Simulation summary

Formula & Symmetry & System & Functional & Result \\
\hline
Cu2GeSeTe2 & Cmc21 & - & SevenNet-0 (machine-learned potential) & bulk modulus 47 GPa \\
ZnYGaSe2Te2 & C2 & - & DFT-LDA & hole mass (harmonic mean over directions) 0.503 m_e \\
tetragonal SrZrO3 & I4/mcm & at 6 GPa & r²SCAN & change in volume -3.500 % \\
RuAl4Ni5 & P3m1 & - & AM05 & net magnetic moment 0.18 μB/atom \\
γ-Nb4N3 & - & - & GGA-PBEsol & volume 11.6 Å³/atom \\
MgZnC & P-43m & - & HSE & theoretical band gap 1.80 eV \\
VTaNbN3 & P3m1 & at 12 GPa & r²SCAN & density of states within about 0.2 eV of the Fermi level 0.563 states/eV per atom \\
GaAl4N2P3 & I-4m2 & +1% uniaxial strain along [001], other dimensions held & TM & energy relative to the unstrained cell 0.652 meV/atom; uniaxial stress, positive in tension 1.322 GPa \\